Simulation summary

| Formula | Case | Functional | Remark | Result |
|---|---|---|---|---|
| conversion of adsorbed Al(CH3)2Cl and adsorbed ScBr3 into adsorbed Al(CH3)2BrCl and adsorbed ScBr2 on Al/Sc-terminated Al3Sc(111) | - | harmonic transition-state theory on optB88-vdW//rev-vdW-DF2 | the same calculation in rev-vdW-DF2 missed its lab check on barriers; a lower path, on which other bonds change too, may exist; only an estimate, as no saddle converged | log10(kf/s⁻¹) at 200 °C, per site at unit coverages -1.3; log10(kf/s⁻¹) at 300 °C, per site at unit coverages 1.3; log10(kf/s⁻¹) at 400 °C, per site at unit coverages 3.1; 300 °C reverse rate constant per site at unit coverages, log10(k/s⁻¹) 10.0 |
| the reaction HCO* → CH* + O* on Ni(111) | - | harmonic transition-state theory on RPBE//rev-vdW-DF2 | - | decadic logarithm of the forward rate coefficient in s⁻¹ at 200 °C 1.3; decadic logarithm of the forward rate coefficient in s⁻¹ at 300 °C 3.3; decadic logarithm of the forward rate coefficient in s⁻¹ at 400 °C 4.7; 300 °C reverse rate constant per site at unit coverages, log10(k/s⁻¹) 0.4 |
| Mo(HCl)N* → MoN* + HCl* on the Mo/N-terminated β-Mo2N(001) surface | - | harmonic transition-state theory on r2SCAN+rVV10//rev-vdW-DF2 | the same calculation in rev-vdW-DF2 missed its lab check on barriers | decadic logarithm of the forward rate coefficient in s⁻¹ at 200 °C 8.3; decadic logarithm of the forward rate coefficient in s⁻¹ at 300 °C 9.1; decadic logarithm of the forward rate coefficient in s⁻¹ at 400 °C 9.6; 300 °C reverse rate constant per site at unit coverages, log10(k/s⁻¹) 11.4 |
| the reaction CH3CCH* → CH3CC* + H* on Ir(111) | - | harmonic transition-state theory on r2SCAN+rVV10//rev-vdW-DF2 | the same calculation in rev-vdW-DF2 missed its lab check on barriers | decadic logarithm of the forward rate coefficient in s⁻¹ at 200 °C 1.9; decadic logarithm of the forward rate coefficient in s⁻¹ at 300 °C 4.0; decadic logarithm of the forward rate coefficient in s⁻¹ at 400 °C 5.5; 300 °C reverse rate constant per site at unit coverages, log10(k/s⁻¹) 5.8; log10 of the reactive sticking coefficient at 300 °C 0.0 |
| the reaction Ti(N(CH3)2)2(NH2)Cl2* → Ti(N(CH3)2)2(NH)Cl2* + H* on N/Ti-terminated TiN(100) | - | harmonic transition-state theory on rev-vdW-DF2 | this method missed its lab check on barriers | decadic logarithm of the forward rate coefficient in s⁻¹ at 200 °C 2.0; decadic logarithm of the forward rate coefficient in s⁻¹ at 300 °C 3.9; decadic logarithm of the forward rate coefficient in s⁻¹ at 400 °C 5.2; 300 °C reverse rate constant per site at unit coverages, log10(k/s⁻¹) 7.2 |
| reaction Mo(CH3)Cp2Cl* → MoCp2Cl* + CH3* on Mo(110) | - | harmonic transition-state theory on r2SCAN+rVV10//rev-vdW-DF2 | the same calculation in rev-vdW-DF2 missed its lab check on barriers; the barrier may be far too high, as the path may not begin at the reactant's lowest pose; no saddle was found on the path | decadic logarithm of the forward rate coefficient in s⁻¹ at 200 °C 6.7; decadic logarithm of the forward rate coefficient in s⁻¹ at 300 °C 7.7; decadic logarithm of the forward rate coefficient in s⁻¹ at 400 °C 8.5; 300 °C reverse rate constant per site at unit coverages, log10(k/s⁻¹) 5.1 |
| MoI4* → MoI3* + I* on the Si-terminated tetragonal MoSi2(112) surface | - | harmonic transition-state theory on r2SCAN+rVV10//rev-vdW-DF2 | the same calculation in rev-vdW-DF2 missed its lab check on barriers; it probably has a faster way to split; no saddle, as the path falls straight to the products; further bonds break past the saddle | decadic logarithm of the forward rate coefficient in s⁻¹ at 200 °C 10.4; decadic logarithm of the forward rate coefficient in s⁻¹ at 300 °C 10.7; decadic logarithm of the forward rate coefficient in s⁻¹ at 400 °C 10.9; 300 °C reverse rate constant per site at unit coverages, log10(k/s⁻¹) -6.3; log10 of the reactive sticking coefficient at 300 °C 0.0 |
| dissociation AlH2(Me-amd)* → AlH2* + Me-amd* on the Al/Co-terminated CoAl(110) surface | Me-amd: N,N'-dimethylacetamidinate | harmonic transition-state theory on RPBE//rev-vdW-DF2 | the path may rise further; a much lower path may exist; only an estimate, as no saddle converged | decadic logarithm of the forward rate coefficient in s⁻¹ at 200 °C -13.8; decadic logarithm of the forward rate coefficient in s⁻¹ at 300 °C -9.7; decadic logarithm of the forward rate coefficient in s⁻¹ at 400 °C -6.9; 300 °C reverse rate constant per site at unit coverages, log10(k/s⁻¹) 4.2; log10 of the reactive sticking coefficient at 300 °C -3.1 |
| the reaction SiHOCH(CH3)2* → CH3CH(CH3)O* + SiH* on Si-terminated C54-TiSi2(111) | - | harmonic transition-state theory on rev-vdW-DF2 | this method missed its lab check on barriers | decadic logarithm of the forward rate coefficient in s⁻¹ at 200 °C 6.2; decadic logarithm of the forward rate coefficient in s⁻¹ at 300 °C 7.2; decadic logarithm of the forward rate coefficient in s⁻¹ at 400 °C 7.9; 300 °C reverse rate constant per site at unit coverages, log10(k/s⁻¹) 8.6 |
| reaction Ru(dmpd)2* → Ru(CH3C(CH)CHC(CH2)CH3)(dmpd)* + H* on Ru(0001) precovered with 10.1 H per nm² | 1.59 nm² cell, dmpd: 2,4-dimethylpentadienyl | harmonic transition-state theory on optB88-vdW//rev-vdW-DF2 | the same calculation in rev-vdW-DF2 missed its lab check on clean surfaces' barriers; the barrier may be too high, as the path starts above the reactants' lowest state; the search may have missed a lower arrangement of the layer; only an estimate, as no saddle converged; may be too fast, as any rise to the separated fragments isn't counted | decadic logarithm of the forward rate coefficient in s⁻¹ at 200 °C 7.3; decadic logarithm of the forward rate coefficient in s⁻¹ at 300 °C 8.2; decadic logarithm of the forward rate coefficient in s⁻¹ at 400 °C 8.9 |
| Cl atom transfer from adsorbed AlCl2I to the Al-terminated Al3Ta(110) surface, leaving AlClI* | - | harmonic transition-state theory on optB88-vdW//rev-vdW-DF2 | the same calculation in rev-vdW-DF2 missed its lab check on barriers | decadic logarithm of the forward rate coefficient in s⁻¹ at 200 °C 8.0; decadic logarithm of the forward rate coefficient in s⁻¹ at 300 °C 8.9; decadic logarithm of the forward rate coefficient in s⁻¹ at 400 °C 9.5; 300 °C reverse rate constant per site at unit coverages, log10(k/s⁻¹) 12.3; log10 of the reactive sticking coefficient at 300 °C 0.0 |
| surface reaction C2H6(a) → C2H5(a) + H(a) on the Si termination of TiSi(210) (unit cell axes b < c < a) | - | harmonic transition-state theory on r2SCAN+rVV10//rev-vdW-DF2 | the same calculation in rev-vdW-DF2 missed its lab check on barriers | decadic logarithm of the forward rate coefficient in s⁻¹ at 200 °C 1.3; decadic logarithm of the forward rate coefficient in s⁻¹ at 300 °C 3.2; decadic logarithm of the forward rate coefficient in s⁻¹ at 400 °C 4.5; 300 °C reverse rate constant per site at unit coverages, log10(k/s⁻¹) 7.7; log10 of the reactive sticking coefficient at 300 °C -8.4 |
| the reaction SiCl3N(C(CH3)(NCH3))(CH3)* → Me-amd* + SiCl3* on Si-terminated MnP-type RhSi(011) (axes b < a < c) | Me-amd: N,N'-dimethylacetamidinate | harmonic transition-state theory on RPBE//rev-vdW-DF2 | a lower, chelated state may have been missed; a lower path, on which other bonds change too, may exist; only an estimate, as no saddle converged; the reactant is unbound in this method, so this means little | decadic logarithm of the forward rate coefficient in s⁻¹ at 200 °C -2.8; decadic logarithm of the forward rate coefficient in s⁻¹ at 300 °C 0.2; decadic logarithm of the forward rate coefficient in s⁻¹ at 400 °C 2.3 |
| the reaction CHCHCHCCH* → CHCHCH* + CHC* on Si-terminated TaSi2(10-12) | - | harmonic transition-state theory on optB88-vdW//rev-vdW-DF2 | the same calculation in rev-vdW-DF2 missed its lab check on barriers | decadic logarithm of the forward rate coefficient in s⁻¹ at 200 °C -0.3; decadic logarithm of the forward rate coefficient in s⁻¹ at 300 °C 2.1; decadic logarithm of the forward rate coefficient in s⁻¹ at 400 °C 3.8; 300 °C reverse rate constant per site at unit coverages, log10(k/s⁻¹) -4.2 |
| the reaction Al(CH3)2ClF* + TiF3* → Ti(CH3)F3* + Al(CH3)ClF* on Al-terminated Al3Ti(110) | - | harmonic transition-state theory on RPBE//rev-vdW-DF2 | a lower minimum lies just before the saddle | log10(kf/s⁻¹) at 200 °C, per site at unit coverages -2.3; log10(kf/s⁻¹) at 300 °C, per site at unit coverages 0.3; log10(kf/s⁻¹) at 400 °C, per site at unit coverages 2.1 |
| AlF* → Al* + F* on Rh(111) | - | harmonic transition-state theory on rev-vdW-DF2 | this method missed its lab check on barriers | decadic logarithm of the forward rate coefficient in s⁻¹ at 200 °C -11.0; decadic logarithm of the forward rate coefficient in s⁻¹ at 300 °C -6.9; decadic logarithm of the forward rate coefficient in s⁻¹ at 400 °C -4.0; 300 °C reverse rate constant per site at unit coverages, log10(k/s⁻¹) 11.9; log10 of the reactive sticking coefficient at 300 °C 0.0 |
| reaction Ru(Me-amd)2(CO)2* + H* → Ru(Me-amd)(CO)2* + HMe-amd* on Ru/Si-terminated CsCl-type RuSi(110) | HMe-amd: N,N'-dimethylacetamidine, Me-amd: N,N'-dimethylacetamidinate | harmonic transition-state theory on RPBE//rev-vdW-DF2 | the saddle is only one stage's, and another may be higher; DFT didn't follow the whole path | log10(kf/s⁻¹) at 200 °C, per site at unit coverages 3.5; log10(kf/s⁻¹) at 300 °C, per site at unit coverages 5.0; log10(kf/s⁻¹) at 400 °C, per site at unit coverages 6.0; 300 °C reverse rate constant per site at unit coverages, log10(k/s⁻¹) -1.9 |
| the reaction SiI3N(C(CH3)(NCH(CH3)2))(CH(CH3)2)* → iPr-amd* + SiI3* on Si-terminated NiSi2(111) | iPr-amd: N,N'-diisopropylacetamidinate | harmonic transition-state theory on rev-vdW-DF2 | this method missed its lab check on barriers; a lower, chelated state may have been missed | decadic logarithm of the forward rate coefficient in s⁻¹ at 200 °C -4.4; decadic logarithm of the forward rate coefficient in s⁻¹ at 300 °C -1.5; decadic logarithm of the forward rate coefficient in s⁻¹ at 400 °C 0.6 |
| *CH2NC + *O → *CHNC + *OH on Co(0001) | - | harmonic transition-state theory on rev-vdW-DF2 | this method missed its lab check on barriers | log10(kf/s⁻¹) at 200 °C, per site at unit coverages 0.8; log10(kf/s⁻¹) at 300 °C, per site at unit coverages 2.9; log10(kf/s⁻¹) at 400 °C, per site at unit coverages 4.3; 300 °C reverse rate constant per site at unit coverages, log10(k/s⁻¹) 5.2 |
| reaction CN* → C* + N* on Ni-terminated δ-Ni2Si(100) (axes b < a < c) | - | harmonic transition-state theory on r2SCAN+rVV10//rev-vdW-DF2 | the same calculation in rev-vdW-DF2 missed its lab check on barriers; the surface itself rearranges; a much lower path may exist | decadic logarithm of the forward rate coefficient in s⁻¹ at 200 °C -18.0; decadic logarithm of the forward rate coefficient in s⁻¹ at 300 °C -12.7; decadic logarithm of the forward rate coefficient in s⁻¹ at 400 °C -9.0; 300 °C reverse rate constant per site at unit coverages, log10(k/s⁻¹) -0.6 |
| reaction N2* → 2 N* on N-terminated ε-TaN(10-11) | - | harmonic transition-state theory on RPBE//rev-vdW-DF2 | - | decadic logarithm of the forward rate coefficient in s⁻¹ at 200 °C 2.4; decadic logarithm of the forward rate coefficient in s⁻¹ at 300 °C 4.2; decadic logarithm of the forward rate coefficient in s⁻¹ at 400 °C 5.6; 300 °C reverse rate constant per site at unit coverages, log10(k/s⁻¹) -9.8; log10 of the reactive sticking coefficient at 300 °C -4.6 |
| elementary step C2H5* + * → C2H4* + H* on W(110) | - | harmonic transition-state theory on r2SCAN+rVV10//rev-vdW-DF2 | the same calculation in rev-vdW-DF2 missed its lab check on barriers | decadic logarithm of the forward rate coefficient in s⁻¹ at 200 °C 11.2; decadic logarithm of the forward rate coefficient in s⁻¹ at 300 °C 11.5; decadic logarithm of the forward rate coefficient in s⁻¹ at 400 °C 11.7; 300 °C reverse rate constant per site at unit coverages, log10(k/s⁻¹) 3.7 |
| the reaction acac* → CH3C(O)CHC(CH2)O* + H* on Sc/Si-terminated ScSi(010) (axes c < a < b) | acac: acetylacetonate | harmonic transition-state theory on RPBE//rev-vdW-DF2 | the program warned about an electronic state | decadic logarithm of the forward rate coefficient in s⁻¹ at 200 °C 6.8; decadic logarithm of the forward rate coefficient in s⁻¹ at 300 °C 7.8; decadic logarithm of the forward rate coefficient in s⁻¹ at 400 °C 8.6; 300 °C reverse rate constant per site at unit coverages, log10(k/s⁻¹) 2.0 |
| elementary step AlHF2* → AlF2* + H* at the Al/Ir-terminated (110) surface of IrAl | - | harmonic transition-state theory on rev-vdW-DF2 | this method missed its lab check on barriers; a bond is so stretched that an adsorbate may be little more than its pieces | decadic logarithm of the forward rate coefficient in s⁻¹ at 200 °C 11.7; decadic logarithm of the forward rate coefficient in s⁻¹ at 300 °C 12.0; decadic logarithm of the forward rate coefficient in s⁻¹ at 400 °C 12.2 |
| surface scission of the Al–N(CH3)2 bond, Al(N(CH3)2)* → Al* + N(CH3)2*, on NiAl(110) with mixed Al/Ni termination | - | harmonic transition-state theory on optB88-vdW//rev-vdW-DF2 | the same calculation in rev-vdW-DF2 missed its lab check on barriers; the saddle has no imaginary mode on a rigid slab | decadic logarithm of the forward rate coefficient in s⁻¹ at 200 °C -0.3; decadic logarithm of the forward rate coefficient in s⁻¹ at 300 °C 1.9; decadic logarithm of the forward rate coefficient in s⁻¹ at 400 °C 3.4; 300 °C reverse rate constant per site at unit coverages, log10(k/s⁻¹) 11.2 |
| surface reaction COOH(a) → CO(a) + OH(a) over Si-terminated PtSi(011) (axes b < a < c) | - | harmonic transition-state theory on RPBE//rev-vdW-DF2 | - | decadic logarithm of the forward rate coefficient in s⁻¹ at 200 °C 5.1; decadic logarithm of the forward rate coefficient in s⁻¹ at 300 °C 6.4; decadic logarithm of the forward rate coefficient in s⁻¹ at 400 °C 7.3; 300 °C reverse rate constant per site at unit coverages, log10(k/s⁻¹) -1.5 |
| bond scission of adsorbed Al(CH3)F2 that gives AlF2* and CH3* on the Al-terminated (100) surface of RuAl | - | harmonic transition-state theory on RPBE//rev-vdW-DF2 | - | decadic logarithm of the forward rate coefficient in s⁻¹ at 200 °C -1.9; decadic logarithm of the forward rate coefficient in s⁻¹ at 300 °C 0.7; decadic logarithm of the forward rate coefficient in s⁻¹ at 400 °C 2.6; 300 °C reverse rate constant per site at unit coverages, log10(k/s⁻¹) 6.6; log10 of the reactive sticking coefficient at 300 °C -2.4 |
| AlH(CH3)2Cl* dissociation into AlH(CH3)Cl* and CH3* on the Al/Rh-terminated RhAl(110) surface | - | harmonic transition-state theory on r2SCAN+rVV10//rev-vdW-DF2 | the same calculation in rev-vdW-DF2 missed its lab check on barriers; a bond is so stretched that an adsorbate may be little more than its pieces; only an estimate, as no saddle converged | decadic logarithm of the forward rate coefficient in s⁻¹ at 200 °C 13.0; decadic logarithm of the forward rate coefficient in s⁻¹ at 300 °C 13.1; decadic logarithm of the forward rate coefficient in s⁻¹ at 400 °C 13.0 |
| elementary step HCHO* + * → CH2* + O* on Pt(111) | - | harmonic transition-state theory on optB88-vdW//rev-vdW-DF2 | the same calculation in rev-vdW-DF2 missed its lab check on barriers | decadic logarithm of the forward rate coefficient in s⁻¹ at 200 °C -2.0; decadic logarithm of the forward rate coefficient in s⁻¹ at 300 °C 0.7; decadic logarithm of the forward rate coefficient in s⁻¹ at 400 °C 2.6; 300 °C reverse rate constant per site at unit coverages, log10(k/s⁻¹) 2.2; log10 of the reactive sticking coefficient at 300 °C -11.5 |